DFT results

CaHfO3 (calcium hafnate) (space group Im-3, No. 204) by r2SCAN => G-modulus 96 GPa, Young's modulus E 244 GPa
Nb-Pt-Al compound NbPtAl (space group Cmcm, No. 63), (011)-oriented surface by r2SCAN => work function 4.24 eV
Sc7Zr11HgB34Bi (space group P3m1) by PBEsol => mean surface energy of the equilibrium morphology 0.89 J m-2, Wulff area fraction of the main facet family 82 %, flatness of the equilibrium crystal shape 8.62, Wulff shape elongation 1
K2LiVO4 (potassium lithium vanadium oxide) (space group C2/m, No. 12) by G0W0 from r²SCAN => lowest direct Eg^QP (G0W0 from r2SCAN) 7.07 eV, ΔEg (direct minus fundamental, G0W0 from r²SCAN) 0.06 eV
Co4B6O13 (space group I-43m, No. 217) by r²SCAN+U => bulk modulus B 197 GPa
TiGe2Si9N16 (space group Pm, No. 6), (100)-oriented surface by r2SCAN => surface energy 2.04 J m-2
LuMnB2 (lutetium manganese boride) (space group Pnma, No. 62) by r2SCAN => bulk modulus B 135 GPa
CsSbSe3 (space group P21, No. 4) by r²SCAN+rVV10 => bulk modulus B 16 GPa